DFT results

[PBEsol] LaPdSi (space group I41md): lowest optical phonon at the zone centre (negative if imaginary) = 73.30 cm⁻¹